Simulation summary

[r²SCAN] Ba3Sr3AsP2Br3 (Cm, #8): mean distance from P to its 6 nearest neighbours = 3.101 Å, mean distance from As to its 6 nearest neighbours = 3.148 Å
[r2SCAN+rVV10] Mn2AsPSe8 (P-1, #2): mean distance from P to its 6 nearest neighbours = 2.483 Å
[r²SCAN] Ta2Nb2As5P3 (P1, #1): mean distance from P to its 6 nearest neighbours = 2.679 Å
[r²SCAN] TaNb3P4 (Cm): mean distance from P to its 6 nearest neighbours = 2.540 Å